We ran vdW-DF-cx on La3YO4I4 [I4mm] and found that its directional harmonic mean hole mass ⟨1/mh*⟩⁻¹ is 0.699 m_e and its mixing enthalpy with respect to P4/nmm LaOI and P4/nmm YOI is 12.31 meV per atom.